Computed values

compound; space group; system; functional; result
P1 Sc2 Se1; Pmmn, no. 59; -; optB86b-vdW; D(E) averaged from about 0.2 eV below to about 0.2 eV above E_F 0.344 states/eV per atom
Fe4 Ru1 Ti5; P4/mmm, no. 123; +1.6% uniaxial strain along [110]; r²SCAN; "a-axis lattice constant 2.983 Å; c-axis lattice parameter 14.79 Å; mass per unit volume 7.111 g/cm3; mean nearest-neighbour distance 2.551 Å; minimum distance from Ru to its nearest neighbors 2.602 Å; d_max from Ru to its first coordination shell 2.641 Å"